Ca4 O5 Zn1 (R-3m) / HSEsol / E_form -2.75 eV atom⁻¹
N2 Ti3 (R-3c), (11-23) surface plane / r2SCAN / r2SCAN-calculated energy of nondissociative adsorption of H2O -1.37 eV
barium iridium trioxide (C2/c), (1 1 0) surface plane / r2SCAN (remark: on the second side of (110), next to Ba and O) / ΔE‡_diss from H2(g) (r²SCAN) 0.842 eV / E_a(H2* dissociation, r2SCAN) 0.92 eV / H2 dissociation TS energy (r2SCAN) 0.84 eV
Cu1 Hf2 N1 (Cmcm) / r2SCAN / E_form -1.05 eV atom⁻¹
La2MgMnO6 (R-3), (10-14) surface, sites: 1 / the study of adsorption in the RPA (on RPBE's orbitals and r2SCAN's structures) / ΔE_ads of CO at the RPA level -0.16 eV
K2CO3 (P63/mmc) / HSE06 / calculated VBM–CBM gap 5.23 eV
Cr5N6 (P63/mcm) / r2SCAN / E_FM − E_min (minimum over collinear and non-collinear orders) 78 meV per magnetic atom
Ba1 O6 Pb1 Si2 (Cmcm) / r2SCAN / E_form -2.82 eV atom⁻¹
Ag3BiTe4 (P-1), (01-1) surface / r2SCAN+rVV10 (remark: perhaps lowered by a distortion) / γ_surf 0.43 J m⁻²
Nb4Ni5Sn5 (I-4), (110) surface, no spin / r2SCAN / ionisation energy 4.51 eV
N4 Ta1 Ti4 (I4/m), As at an interstitial site / r2SCAN / binding energy of a single interstitial As atom -2.98 eV / ΔV on adding one As atom 14.9 Å^3 / ΔM_tot of the cell on adding one As atom 0.00 Bohr magnetons
double perovskite NaLa2RuO6, neutral missing O atom / r2SCAN / total magnetic moment change ΔM upon vacancy formation 1.98 Bohr magnetons
enargite-type copper selenophosphate, Ge at an interstitial site / r2SCAN, against HSE06's band edges / acceptor energy level E_A measured from the top of the valence band 0.99 eV
Fe2 Si2 Th1 (I4/mmm), (0 0 1) surface plane / r2SCAN / γ_surf 1.79 J m⁻²
B9 Mg1 N1 (R-3m) / HSE06 / calculated VBM–CBM gap 2.39 eV
Ni2 Sb2 Sc1 (P4/nmm) / r2SCAN / crystallographic density D_x 7.20 g/cm³ / energy above the lowest-energy combination of other phases 283 meV atom⁻¹ / cohesive energy of the solid 4.07 eV atom⁻¹ / Fermi-level density of states 0.48 per eV per atom